{"compound": "CoNi3Si8", "space_group": "Pm-3m", "system": "+2.25% shear strain between [001] and [110]", "method": "GFN1-xTB (tight binding)", "ΔE vs. the undeformed cell [meV per atom]": 0.721, "stress in shear [GPa]": 0.779}
{"compound": "Ge3Pb2Si", "space_group": "P3m1", "system": "biaxial ε∥ = +2%, (0001) plane", "method": "DFT (PBE)", "remark": "doubtful", "ΔE vs. the undeformed cell [meV per atom]": 5.584}
{"compound": "hafnium orthosilicate", "space_group": "I4_1/amd", "system": "+1.12% shear deformation between [100] and [001]", "method": "PET-OMat-S (machine-learned potential)", "ΔE vs. the undeformed cell [meV per atom]": 0.488, "stress in shear [GPa]": 1.242}
{"compound": "Li2NbO6Ta", "space_group": "R3", "system": "biaxial ε∥ = +1.5%, (10-10) plane", "method": "RPBE", "ΔE vs. the undeformed cell [meV per atom]": 2.239, "avg. in-plane stress (+ = tension) [GPa]": 1.901}
{"compound": "WMoS4", "space_group": "P-3m1", "system": "-1% biaxial strain in the (0001) plane", "method": "PBE+D3(BJ)", "ΔE vs. the undeformed cell [meV per atom]": 3.452, "avg. in-plane stress (+ = tension) [GPa]": -3.050}
{"compound": "BaO6PbSn2", "space_group": "I-42m", "system": "biaxial ε∥ = +1.5%, (001) plane", "method": "DFT (PBE)", "ΔE vs. the undeformed cell [meV per atom]": 4.306, "avg. in-plane stress (+ = tension) [GPa]": 3.365}
{"compound": "W2TiReS8", "space_group": "P3m1", "system": "+2% uniaxial strain along [11-20], other dimensions held", "method": "PBE+D3(BJ)", "ΔE vs. the undeformed cell [meV per atom]": 3.205, "uniaxial stress σ (positive in tension) [GPa]": 3.307}
{"compound": "ZrMoN2", "space_group": "P-6m2", "system": "+0.75% biaxial strain in the (0001) plane", "method": "PET-MAD-S 1.6 (machine-learned potential)", "ΔE vs. the undeformed cell [meV per atom]": 2.062, "avg. in-plane stress (+ = tension) [GPa]": 3.942}